Calculated properties

crystal  system  method  remark  lowest temperature of the ALD window (scanned from 50 to 400 °C) [°C]
two-step thermal ALD of Ru on Ru(10-15) with a (DMPD)(EtCp)Ru half-cycle followed by the H<sub>2</sub>O half-cycle  doses: 10 Pa for 2 s then 100 Pa for 10 s, with 5 s purges, dmpd: 2,4-dimethylpentadienyl  a mean-field microkinetic model on RPBE//rev-vdW-DF2 (worse than guessing on published processes)  this model missed its lab check; every site acts as a step edge in the model; the precursor already loosens a ligand as it lands; the model has no sink for the precursor's carbon, so any that stays limits growth  325
Rh deposition on an Rh(100) substrate by thermal ALD with sequential exposures to Rh(C5H7O2)(CO)<sub>2</sub> and O<sub>3</sub>  doses: 10 Pa for 2 s then 100 Pa for 10 s, with 5 s purges, acac: acetylacetonate  a mean-field microkinetic model on r2SCAN+rVV10//rev-vdW-DF2 (worse than guessing on published processes)  this model missed its lab check; the model has no sink for the precursor's carbon, so any that stays limits growth; saturation is unsure, as dense layers rebuild the surface; the window has gaps  75